| formula | symmetry | method | result |
|---|---|---|---|
| Si3GeSn2 | P3m1 | HSE06 hybrid DFT | C33 150.2 GPa; C44 42.37 GPa; isotropic Poisson ratio (VRH) 0.223; empirically estimated Vickers hardness 7.137 GPa; isotropic aggregate V$_P$ 5.527 km/s; transverse sound velocity v$_t$ of the polycrystalline aggregate 3.302 km/s |
| BaMgTl2Cl6 | R-3 | DFT (PBEsol) | C33 22.75 GPa; C44 8.81 GPa; isotropic Poisson ratio (VRH) 0.349; isotropic aggregate V$_P$ 2.716 km/s; transverse sound velocity v$_t$ of the polycrystalline aggregate 1.308 km/s; Debye temperature from elastic constants 140.9 K |